Compound & Symmetry & Functional & Effective mass of electrons along the crystallographic c axis [mₑ] & Effective electron mass along a* [mₑ] \\
\hline
monoclinic NaTcBr5 (sodium technetium bromide) & No. 15 & r2SCAN+rVV10 & 0.52 & 23 \\